alpha-quartz SiO₂ (P3₂21), P-P pair (P_Si–P_Si), charge +1, spin 1/2, about C1 symmetry, nucleus: O with 1 P at 1.57 Å and 1 Si at 1.65 Å, 1.57 Å from the atom with the most spin by DFT-HSE06 (remark: this charge is never the stable one) -> net p spin on the atom (in its PAW sphere) 0.030 electrons
m-HfO₂, Hf-site Na, charge -2, spin 1/2, about C1 symmetry, nucleus: O with 2 Hf at 2.04 to 2.10 Å, 1 O at 2.15 Å and 1 Na at 2.36 Å, with the most spin by DFT-HSE06 (remark: this charge is never the stable one) -> net p spin on the atom (in its PAW sphere) 0.590 electrons
alpha-Al₂O₃ (R3̄c), Al-site C, charge +2, spin 1/2, about C1 symmetry, nucleus: O with 3 Al at 1.77 to 1.86 Å, 2.73 Å from the atom with the most spin by DFT-HSE06 -> net p spin on the atom (in its PAW sphere) 0.018 electrons
β-Si₃N₄ (P6₃/m), C-B pair (C_Si–B_Si), charge +1, spin 1, about Cs symmetry, nucleus: N with 3 Si at 1.73 to 1.75 Å, 2.79 Å from the atom with the most spin, mean of 2 alike by DFT-HSE06 -> net p spin on the atom (in its PAW sphere) 0.039 electrons
GaN, vacancy-O pair (Va_Ga–O_N), charge 0, spin 1, about Cs symmetry, nucleus: N with 3 Ga at 1.87 to 1.88 Å, 3.44 Å from the atom with the most spin by DFT-HSE06 (remark: the ground state is unsure) -> net p spin on the atom (in its PAW sphere) 0.087 electrons
m-ZrO₂, H-F pair (Hᵢ–Fᵢ), charge +1, spin 1/2, about C1 symmetry, nucleus: O with 3 Zr at 2.07 to 2.18 Å and 1 O at 2.25 Å, 2.25 Å from the atom with the most spin by DFT-HSE06 -> net p spin on the atom (in its PAW sphere) 0.172 electrons
sinoite (Si₂N₂O), Si-site B, charge 0, spin 1/2, about C1 symmetry, nucleus: O with 1 B at 1.45 Å and 1 Si at 1.62 Å, 2.45 Å from the atom with the most spin by DFT-HSE06 -> net p spin on the atom (in its PAW sphere) 0.037 electrons
AlN, Al antisite on the N site, charge -1, spin 1/2, about Cs symmetry, nucleus: N with 4 Al at 1.84 to 1.90 Å, 3.21 Å from the atom with the most spin, mean of 2 alike by DFT-HSE06 -> net p spin on the atom (in its PAW sphere) 0.007 electrons
ordered Hf₀.₅Zr₀.₅O₂ (Pc), Hf-site Ge, polar orthorhombic phase, Hf and Zr in alternate (001) planes, charge -1, spin 1/2, about C1 symmetry, nucleus: O with 1 Ge at 1.85 Å and 2 Zr at 2.06 to 2.21 Å, 1.85 Å from the atom with the most spin by DFT-HSE06 (remark: this charge is never the stable one) -> net p spin on the atom (in its PAW sphere) 0.035 electrons
HfSiO₄ (I4₁/amd), vacant O site, charge -3, spin 1/2, about Cs symmetry, nucleus: O with 1 Si at 1.78 Å and 2 Hf at 2.05 to 2.17 Å, 3.79 Å from the atom with the most spin, mean of 2 alike by DFT-HSE06 (remark: the state is in doubt) -> net p spin on the atom (in its PAW sphere) 0.006 electrons